Simulation summary

r2SCAN predicts that In2ZnAu2 (Pmmn, #59) has a free-carrier plasma frequency of 6.94 eV, an rms band velocity at the Fermi level of 11.8 ×10⁵ m/s, a ρλ of 12.6 ×10⁻¹⁶ Ω m², a smallest principal plasma frequency of 5.87 eV, a largest principal value of ωp of 7.44 eV and a ρ × λ (best axis) of 11.1 ×10⁻¹⁶ Ω m².
r2SCAN+U gives V3CoO8 (P1, #1) a Weiss constant θ of -94 K.
r2SCAN predicts that the 99Ru Mössbauer effect in RuFe3Sc2 (P63/mmc, #194) has an isomer shift (IS) at the Ru site relative to Ru metal of 0.13 mm/s, a Mössbauer quadrupole coupling of ruthenium of -0.45 mm/s, a principal EFG component Vzz at the Ru site of -5.83 ×10²¹ V/m² and a quadrupole asymmetry parameter for ruthenium of 0.00.
r2SCAN predicts that CoAuSb2 (P-3m1) has a spontaneous magnetization of 0.089 T and a degree of spin polarisation at the Fermi energy of -12 %.